Simulation summary

C$_{16}$H$_{8}$F$_{4}$N$_{2}$S$_{2}$ (space group P2$_{1}$/c) was studied in r2SCAN+rVV10 shifted to the HSE06 gap, where its photon energy at which the direct absorption coefficient reaches 1 μm⁻¹ equals 3.93 eV, its calculated absorption onset relative to the band gap equals 0.12 eV, its photon energy at which the direct absorption coefficient reaches 10 μm⁻¹ equals 3.94 eV, its absorption coefficient at 589 nm from direct transitions equals 0.00 per μm and its ideal solar cell efficiency for a 0.5 μm thick absorber with direct absorption only equals 0.1 %.
Within r2SCAN+rVV10 shifted to the HSE06 gap, K$_{4}$BaP$_{2}$S$_{8}$ (space group Ibam) is found to have a photon energy at which the direct absorption coefficient reaches 1 μm⁻¹ of 4.09 eV, a calculated absorption onset relative to the band gap of 0.13 eV, a photon energy at which the direct absorption coefficient reaches 10 μm⁻¹ of 4.37 eV, an absorption coefficient at 589 nm from direct transitions of 0.00 per μm and an ideal solar cell efficiency for a 0.5 μm thick absorber with direct absorption only of 0.0 %.
Rb2BaCr2O8 (space group R-3m) was studied in r2SCAN shifted to the HSE06 gap, where its photon energy at which the direct absorption coefficient reaches 1 μm⁻¹ equals 4.65 eV, its calculated absorption onset relative to the band gap equals 0.18 eV, its photon energy at which the direct absorption coefficient reaches 10 μm⁻¹ equals 4.66 eV, its absorption coefficient at 589 nm from direct transitions equals 0.00 per μm and its ideal solar cell efficiency for a 0.5 μm thick absorber with direct absorption only equals 0.0 %.
Within r2SCAN shifted to the HSE06 gap, LaBi$_{7}$Ti$_{6}$O$_{24}$ (lanthanum bismuth titanium oxide) (space group P1) is found to have a photon energy at which the direct absorption coefficient reaches 1 μm⁻¹ of 4.26 eV, a calculated absorption onset relative to the band gap of 0.45 eV, a photon energy at which the direct absorption coefficient reaches 10 μm⁻¹ of 4.64 eV, an absorption coefficient at 589 nm from direct transitions of 0.00 per μm and an ideal solar cell efficiency for a 0.5 μm thick absorber with direct absorption only of 0.0 %.
Within r2SCAN+rVV10 shifted to the HSE06 gap, K$_{3}$Pm$_{3}$NpS$_{8}$ (potassium promethium neptunium sulfide) (space group R-3m) (remark: 4f levels left out) is found to have a photon energy at which the direct absorption coefficient reaches 1 μm⁻¹ of 3.42 eV, a calculated absorption onset relative to the band gap of 0.44 eV, a photon energy at which the direct absorption coefficient reaches 10 μm⁻¹ of 4.22 eV, an absorption coefficient at 589 nm from direct transitions of 0.00 per μm and an ideal solar cell efficiency for a 0.5 μm thick absorber with direct absorption only of 0.8 %.
Within r2SCAN+rVV10 shifted to the HSE06 gap, C$_{5}$H$_{10}$F$_{2}$N$_{2}$ (space group C2/c) is found to have a photon energy at which the direct absorption coefficient reaches 1 μm⁻¹ of 6.97 eV, a calculated absorption onset relative to the band gap of 0.17 eV, a photon energy at which the direct absorption coefficient reaches 10 μm⁻¹ of 7.77 eV, an absorption coefficient at 589 nm from direct transitions of 0.00 per μm and an ideal solar cell efficiency for a 0.5 μm thick absorber with direct absorption only of 0.0 %.
scheelite-type YAsO$_{4}$ (space group I4$_{1}$/a) was studied in r2SCAN shifted to the HSE06 gap, where its photon energy at which the direct absorption coefficient reaches 1 μm⁻¹ equals 6.17 eV, its calculated absorption onset relative to the band gap equals 0.03 eV, its photon energy at which the direct absorption coefficient reaches 10 μm⁻¹ equals 6.60 eV, its absorption coefficient at 589 nm from direct transitions equals 0.00 per μm and its ideal solar cell efficiency for a 0.5 μm thick absorber with direct absorption only equals 0.0 %.
K$_{3}$TiBr$_{6}$ (potassium titanium bromide) (space group P2$_{1}$/c) was studied in r2SCAN+U+rVV10 shifted to the HSE06 gap, where its photon energy at which the direct absorption coefficient reaches 1 μm⁻¹ equals 2.77 eV, its calculated absorption onset relative to the band gap equals 0.05 eV, its photon energy at which the direct absorption coefficient reaches 10 μm⁻¹ equals 4.06 eV, its absorption coefficient at 589 nm from direct transitions equals 0.00 per μm and its ideal solar cell efficiency for a 0.5 μm thick absorber with direct absorption only equals 1.9 %.
RbPb$_{2}$MoF$_{8}$ (rubidium lead molybdenum fluoride) (space group P2/m) was studied in r2SCAN+U shifted to the HSE06 gap, where its photon energy at which the direct absorption coefficient reaches 1 μm⁻¹ equals 3.89 eV, its calculated absorption onset relative to the band gap equals 0.46 eV, its photon energy at which the direct absorption coefficient reaches 10 μm⁻¹ equals 5.46 eV, its absorption coefficient at 589 nm from direct transitions equals 0.00 per μm and its ideal solar cell efficiency for a 0.5 μm thick absorber with direct absorption only equals 0.3 %.
SrAl$_{2}$(PO$_{4}$)$_{2}$F$_{2}$ (space group P2$_{1}$2$_{1}$2$_{1}$) was studied in r2SCAN shifted to the HSE06 gap, where its photon energy at which the direct absorption coefficient reaches 1 μm⁻¹ equals 8.27 eV, its calculated absorption onset relative to the band gap equals 0.78 eV, its photon energy at which the direct absorption coefficient reaches 10 μm⁻¹ equals 9.29 eV, its absorption coefficient at 589 nm from direct transitions equals 0.00 per μm and its ideal solar cell efficiency for a 0.5 μm thick absorber with direct absorption only equals 0.0 %.
Within r2SCAN shifted to the HSE06 gap + SOC, XeF$_{2}$ (space group I4/mmm) is found to have a photon energy at which the direct absorption coefficient reaches 1 μm⁻¹ of 4.76 eV, a calculated absorption onset relative to the band gap of 0.77 eV, a photon energy at which the direct absorption coefficient reaches 10 μm⁻¹ of 6.41 eV, an absorption coefficient at 589 nm from direct transitions of 0.00 per μm and an ideal solar cell efficiency for a 0.5 μm thick absorber with direct absorption only of 0.0 %.
Np(PO$_{4}$)F (space group P2$_{1}$/c) was studied in r2SCAN shifted to the HSE06 gap, where its photon energy at which the direct absorption coefficient reaches 1 μm⁻¹ equals 3.69 eV, its calculated absorption onset relative to the band gap equals 0.05 eV, its photon energy at which the direct absorption coefficient reaches 10 μm⁻¹ equals 5.34 eV, its absorption coefficient at 589 nm from direct transitions equals 0.00 per μm and its ideal solar cell efficiency for a 0.5 μm thick absorber with direct absorption only equals 0.5 %.
Within r2SCAN+rVV10 shifted to the HSE06 gap, C$_{5}$H$_{8}$ClNO$_{3}$ (space group P2$_{1}$2$_{1}$2$_{1}$) is found to have a photon energy at which the direct absorption coefficient reaches 1 μm⁻¹ of 6.17 eV, a calculated absorption onset relative to the band gap of 0.13 eV, a photon energy at which the direct absorption coefficient reaches 10 μm⁻¹ of 6.30 eV, an absorption coefficient at 589 nm from direct transitions of 0.00 per μm and an ideal solar cell efficiency for a 0.5 μm thick absorber with direct absorption only of 0.0 %.
RbErSeS (space group R3m) was studied in r2SCAN+rVV10 shifted to the HSE06 gap (remark: 4f levels left out), where its photon energy at which the direct absorption coefficient reaches 1 μm⁻¹ equals 3.71 eV, its calculated absorption onset relative to the band gap equals 0.85 eV, its photon energy at which the direct absorption coefficient reaches 10 μm⁻¹ equals 3.82 eV, its absorption coefficient at 589 nm from direct transitions equals 0.00 per μm and its ideal solar cell efficiency for a 0.5 μm thick absorber with direct absorption only equals 0.4 %.
Within r2SCAN+rVV10 shifted to the HSE06 gap, C$_{11}$H$_{8}$IN$_{3}$O (space group P-1) is found to have a photon energy at which the direct absorption coefficient reaches 1 μm⁻¹ of 3.03 eV, a calculated absorption onset relative to the band gap of 0.02 eV, a photon energy at which the direct absorption coefficient reaches 10 μm⁻¹ of 3.22 eV, an absorption coefficient at 589 nm from direct transitions of 0.00 per μm and an ideal solar cell efficiency for a 0.5 μm thick absorber with direct absorption only of 4.2 %.
Within r2SCAN+U+rVV10 shifted to the HSE06 gap, Na$_{2}$SrMnI$_{6}$ (sodium strontium manganese iodide) (space group R3) is found to have a photon energy at which the direct absorption coefficient reaches 1 μm⁻¹ of 4.49 eV, a calculated absorption onset relative to the band gap of 0.06 eV, a photon energy at which the direct absorption coefficient reaches 10 μm⁻¹ of 4.69 eV, an absorption coefficient at 589 nm from direct transitions of 0.00 per μm and an ideal solar cell efficiency for a 0.5 μm thick absorber with direct absorption only of 0.0 %.
CsThSe2Cl (space group P21/m) was studied in r2SCAN+rVV10 shifted to the HSE06 gap, where its photon energy at which the direct absorption coefficient reaches 1 μm⁻¹ equals 3.39 eV, its calculated absorption onset relative to the band gap equals 0.25 eV, its photon energy at which the direct absorption coefficient reaches 10 μm⁻¹ equals 3.67 eV, its absorption coefficient at 589 nm from direct transitions equals 0.00 per μm and its ideal solar cell efficiency for a 0.5 μm thick absorber with direct absorption only equals 1.5 %.
SrHfTeO$_{6}$ (space group P-31c) was studied in r2SCAN shifted to the HSE06 gap, where its photon energy at which the direct absorption coefficient reaches 1 μm⁻¹ equals 5.38 eV, its calculated absorption onset relative to the band gap equals 0.54 eV, its photon energy at which the direct absorption coefficient reaches 10 μm⁻¹ equals 5.83 eV, its absorption coefficient at 589 nm from direct transitions equals 0.00 per μm and its ideal solar cell efficiency for a 0.5 μm thick absorber with direct absorption only equals 0.0 %.
Within r2SCAN shifted to the HSE06 gap, K$_{2}$SrCu(NO$_{2}$)$_{6}$ (space group Fmmm) is found to have a photon energy at which the direct absorption coefficient reaches 1 μm⁻¹ of 2.86 eV, a calculated absorption onset relative to the band gap of 0.02 eV, a photon energy at which the direct absorption coefficient reaches 10 μm⁻¹ of 4.26 eV, an absorption coefficient at 589 nm from direct transitions of 0.00 per μm and an ideal solar cell efficiency for a 0.5 μm thick absorber with direct absorption only of 3.8 %.
Within r2SCAN shifted to the HSE06 gap + SOC, struvite-type TlMgPO$_{4}$·6H$_{2}$O is found to have a photon energy at which the direct absorption coefficient reaches 1 μm⁻¹ of 5.82 eV, a calculated absorption onset relative to the band gap of 0.11 eV, a photon energy at which the direct absorption coefficient reaches 10 μm⁻¹ of 5.88 eV, an absorption coefficient at 589 nm from direct transitions of 0.00 per μm and an ideal solar cell efficiency for a 0.5 μm thick absorber with direct absorption only of 0.0 %.
NaAlOSe (space group Pmc2$_{1}$) was studied in r2SCAN shifted to the HSE06 gap, where its photon energy at which the direct absorption coefficient reaches 1 μm⁻¹ equals 4.34 eV, its calculated absorption onset relative to the band gap equals 0.34 eV, its photon energy at which the direct absorption coefficient reaches 10 μm⁻¹ equals 5.18 eV, its absorption coefficient at 589 nm from direct transitions equals 0.00 per μm and its ideal solar cell efficiency for a 0.5 μm thick absorber with direct absorption only equals 0.0 %.
Ca3Al2O6 (space group I4/mmm) was studied in r2SCAN shifted to the HSE06 gap, where its photon energy at which the direct absorption coefficient reaches 1 μm⁻¹ equals 5.38 eV, its calculated absorption onset relative to the band gap equals 1.17 eV, its photon energy at which the direct absorption coefficient reaches 10 μm⁻¹ equals 6.57 eV, its absorption coefficient at 589 nm from direct transitions equals 0.00 per μm and its ideal solar cell efficiency for a 0.5 μm thick absorber with direct absorption only equals 0.0 %.
Cs3Li2PbF9 (space group P-3m1) was studied in r2SCAN shifted to the HSE06 gap, where its photon energy at which the direct absorption coefficient reaches 1 μm⁻¹ equals 4.97 eV, its calculated absorption onset relative to the band gap equals 0.42 eV, its photon energy at which the direct absorption coefficient reaches 10 μm⁻¹ equals 6.43 eV, its absorption coefficient at 589 nm from direct transitions equals 0.00 per μm and its ideal solar cell efficiency for a 0.5 μm thick absorber with direct absorption only equals 0.0 %.
Within r2SCAN+rVV10 shifted to the HSE06 gap, NaAu(CN$_{3}$S$_{2}$)$_{2}$·3H$_{2}$O (space group P-1) is found to have a photon energy at which the direct absorption coefficient reaches 1 μm⁻¹ of 3.28 eV, a calculated absorption onset relative to the band gap of 0.46 eV, a photon energy at which the direct absorption coefficient reaches 10 μm⁻¹ of 3.47 eV, an absorption coefficient at 589 nm from direct transitions of 0.00 per μm and an ideal solar cell efficiency for a 0.5 μm thick absorber with direct absorption only of 2.0 %.
Within r2SCAN+rVV10 shifted to the HSE06 gap, C$_{17}$H$_{14}$N$_{2}$O$_{2}$ (space group P-1) is found to have a photon energy at which the direct absorption coefficient reaches 1 μm⁻¹ of 3.50 eV, a calculated absorption onset relative to the band gap of 0.03 eV, a photon energy at which the direct absorption coefficient reaches 10 μm⁻¹ of 3.61 eV, an absorption coefficient at 589 nm from direct transitions of 0.00 per μm and an ideal solar cell efficiency for a 0.5 μm thick absorber with direct absorption only of 1.2 %.
Within r2SCAN shifted to the HSE06 gap, Na2TcF6 (space group P-3m1) is found to have a photon energy at which the direct absorption coefficient reaches 1 μm⁻¹ of 4.47 eV, a calculated absorption onset relative to the band gap of 0.11 eV, a photon energy at which the direct absorption coefficient reaches 10 μm⁻¹ of 4.55 eV, an absorption coefficient at 589 nm from direct transitions of 0.00 per μm and an ideal solar cell efficiency for a 0.5 μm thick absorber with direct absorption only of 0.0 %.
CuGaP$_{2}$Cl$_{4}$ (space group Ccce) was studied in r2SCAN+rVV10 shifted to the HSE06 gap, where its photon energy at which the direct absorption coefficient reaches 1 μm⁻¹ equals 4.22 eV, its calculated absorption onset relative to the band gap equals 0.03 eV, its photon energy at which the direct absorption coefficient reaches 10 μm⁻¹ equals 4.32 eV, its absorption coefficient at 589 nm from direct transitions equals 0.00 per μm and its ideal solar cell efficiency for a 0.5 μm thick absorber with direct absorption only equals 0.0 %.
Within r2SCAN shifted to the HSE06 gap, RbLiMo$_{3}$O$_{10}$ (rubidium lithium molybdenum oxide) (space group Pnma) is found to have a photon energy at which the direct absorption coefficient reaches 1 μm⁻¹ of 4.42 eV, a calculated absorption onset relative to the band gap of 0.22 eV, a photon energy at which the direct absorption coefficient reaches 10 μm⁻¹ of 4.63 eV, an absorption coefficient at 589 nm from direct transitions of 0.00 per μm and an ideal solar cell efficiency for a 0.5 μm thick absorber with direct absorption only of 0.0 %.
C$_{12}$H$_{15}$ClN$_{2}$O$_{5}$ (space group P-1) was studied in r2SCAN+rVV10 shifted to the HSE06 gap, where its photon energy at which the direct absorption coefficient reaches 1 μm⁻¹ equals 4.39 eV, its calculated absorption onset relative to the band gap equals 0.05 eV, its photon energy at which the direct absorption coefficient reaches 10 μm⁻¹ equals 4.47 eV, its absorption coefficient at 589 nm from direct transitions equals 0.00 per μm and its ideal solar cell efficiency for a 0.5 μm thick absorber with direct absorption only equals 0.0 %.
Tl2CdF8 (space group C2/m) was studied in r2SCAN shifted to the HSE06 gap, where its photon energy at which the direct absorption coefficient reaches 1 μm⁻¹ equals 4.25 eV, its calculated absorption onset relative to the band gap equals 0.66 eV, its photon energy at which the direct absorption coefficient reaches 10 μm⁻¹ equals 5.06 eV, its absorption coefficient at 589 nm from direct transitions equals 0.00 per μm and its ideal solar cell efficiency for a 0.5 μm thick absorber with direct absorption only equals 0.1 %.
Within r2SCAN+rVV10 shifted to the HSE06 gap, RbK2ZnCl5 (space group I4/mcm, tetragonal) is found to have a photon energy at which the direct absorption coefficient reaches 1 μm⁻¹ of 5.88 eV, a calculated absorption onset relative to the band gap of 0.17 eV, a photon energy at which the direct absorption coefficient reaches 10 μm⁻¹ of 6.84 eV, an absorption coefficient at 589 nm from direct transitions of 0.00 per μm and an ideal solar cell efficiency for a 0.5 μm thick absorber with direct absorption only of 0.0 %.
Within r2SCAN shifted to the HSE06 gap, RbPN2 (space group C2/c) is found to have a photon energy at which the direct absorption coefficient reaches 1 μm⁻¹ of 6.06 eV, a calculated absorption onset relative to the band gap of 1.42 eV, a photon energy at which the direct absorption coefficient reaches 10 μm⁻¹ of 6.91 eV, an absorption coefficient at 589 nm from direct transitions of 0.00 per μm and an ideal solar cell efficiency for a 0.5 μm thick absorber with direct absorption only of 0.0 %.